Calculated properties

[r2SCAN+rVV10] ordered Sc0.2In0.6Ga0.2N (Imm2, #44): theoretical max. energy gap near EF = 0.669 eV, theoretical ε(lowest unoccupied) − ε(highest occupied) = 0.669 eV
[hybrid DFT (HSE06)] wurtzite-stannite Cu2HgGeS4 (Pmn21), Si substituting for Ge, 1 in 4 (remark: doubtful: the cell isn't fully relaxed): theoretical max. energy gap near EF = 1.355 eV, theoretical ε(lowest unoccupied) − ε(highest occupied) = 1.355 eV [measured: undoped Cu2HgGeS4 (high-temperature orthorhombic, Pmn21): band gap 1.6 eV]
[rev-vdW-DF2] Sb2Se2Te (R-3m), C substituting for Se, 1 in 14: theoretical max. energy gap near EF = 0.372 eV, theoretical ε(lowest unoccupied) − ε(highest occupied) = 0.000 eV
[DD-r2SCANH] ordered BiSeCl0.5I0.5 (P3m1, #156), Ge_Bi defect (6-fold site), 1 in 8 (remark: doubtful): theoretical max. energy gap near EF = 1.013 eV
[r2SCAN+D4] barium phosphide (Ba5P4) (Cmce, #64): theoretical max. energy gap near EF = 1.166 eV, theoretical ε(lowest unoccupied) − ε(highest occupied) = 1.166 eV
[LDA+U] calcium titanium oxide (CaTiO3) (Imma, #74): theoretical max. energy gap near EF = 2.548 eV, theoretical ε(lowest unoccupied) − ε(highest occupied) = 2.548 eV [measured: CaTiO3 (Pnma): band gap 3.4 eV (ceramic, approximate)]
[hybrid DFT (HSE06)] SrMgC2O6 (R-3), Ga substituting for C, 1 in 8: theoretical max. energy gap near EF = 5.699 eV, theoretical ε(lowest unoccupied) − ε(highest occupied) = 0.514 eV, total magnetic moment per cell = 1 Bohr magnetons, maximum spin magnetic moment on a single atom = 0.249 Bohr magnetons
[vdW-DF2] β-V2O5 (P21/m, #11), Ag_V defect (4-fold site), 1 in 8: theoretical max. energy gap near EF = 0.921 eV, theoretical ε(lowest unoccupied) − ε(highest occupied) = 0.921 eV [measured: undoped V2O5 (Pmmn): band gap 2.3 eV]
[HISS] magnesium cadmium mercury telluride (MgCd5HgTe7) (P1, #1), neutral Mg_Cd defect (site 2 of 5), 28-atom cell: theoretical max. energy gap near EF = 1.861 eV, theoretical ε(lowest unoccupied) − ε(highest occupied) = 1.861 eV
[DFT-PBEsol] Mg2GaAl3O8 (R3m), neutral O vacancy (next to 3 Al and 1 Mg), 56-atom cell: theoretical max. energy gap near EF = 2.118 eV, theoretical ε(lowest unoccupied) − ε(highest occupied) = 1.402 eV
[CAM-B3LYP] ordered Ga0.5Al0.5As0.25Sb0.75 (Pmm2, #25), neutral As_Ga defect (next to 2 As and 2 Sb), 32-atom cell: theoretical max. energy gap near EF = 2.788 eV, theoretical ε(lowest unoccupied) − ε(highest occupied) = 2.788 eV
[hybrid DFT (HSE06)] Rb2ZnP2Se6 (P-1), neutral Rb vacancy (7-fold site), 44-atom cell: theoretical max. energy gap near EF = 2.626 eV, theoretical ε(lowest unoccupied) − ε(highest occupied) = 0.000 eV
[DFT (r2SCAN)] barium copper oxide (BaCu2O2) (I41/amd, #141), Rh_Cu defect, 1 in 12: theoretical max. energy gap near EF = 0.483 eV, theoretical ε(lowest unoccupied) − ε(highest occupied) = 0.294 eV
[DFT-PBEsol] cesium gold hydride (Cs4AuH3) (Pmmm, #47), Zn_Au defect, 1 in 4: theoretical max. energy gap near EF = 0.874 eV, theoretical ε(lowest unoccupied) − ε(highest occupied) = 0.000 eV
[hybrid DFT (HSE06)] rubidium platinum arsenide (Rb2PtAs2) (C2/c, #15): theoretical max. energy gap near EF = 1.407 eV, theoretical ε(lowest unoccupied) − ε(highest occupied) = 1.407 eV
[r2SCANh] RbGeFBr2 (P21/m): theoretical max. energy gap near EF = 4.560 eV, theoretical ε(lowest unoccupied) − ε(highest occupied) = 4.560 eV